According to MACE-MPA-0 (machine-learned potential), Fe3Al (Fm-3m) has a lowest optical phonon at the zone centre (negative if imaginary) of 192.8 cm⁻¹.
At the r2SCAN+rVV10 level, ordered SnPtS3.5Se0.5 (Cm, monoclinic) (-3% uniaxial deformation along [100]) shows a mean electron mass of 0.48 m_e.
According to PBE, a nanosheet of ordered W0.5Mo0.5Se2 (uniaxial strain of +0.75% in the sheet plane, transverse to the shortest primitive vector) has a lattice constant a of 3.314 Å, a lattice constant b of 5.793 Å, a mean distance to the nearest neighbour of 2.544 Å, a height between the outermost atoms of 3.342 Å, a shortest distance from W to its first shell of neighbours of 2.546 Å and a longest distance from W to its first shell of neighbours of 2.546 Å.
At the RPBE level, rock-salt TiN (Fm-3m, cubic) shows a density of states within about 0.2 eV of the Fermi level of 0.435 states/eV per atom and a mean Fermi velocity of 6.917 10⁵ m/s.